Task: estimate the r2SCAN ΔSCF result for an O atom (neighbours Zn at 1.85 Å (which has 4 O), Ga at 2.05 Å (6 O), In at 2.07 Å (6 O), Zn at 2.10 Å (6 O); H at 2.22 Å; 2.22 Å from the defect) at interstitial H (charge -1; as H on metal; nearest metals Ga at 1.5 Å, Zn at 2.5 Å, In at 2.6 Å, Zn at 2.9 Å and In at 3.3 Å) in amorphous InGaZnO4 cooled from the melt at 270 K/ps (remark: not checked against measurements; a learned potential made the glass; usually not the lowest form at this charge; without the cell's charged background, about 0.2 eV higher per unit of positive charge).
Answer: core-level O 1s binding-energy shift (relative to its element's mean in the defect-free film) -0.54 eV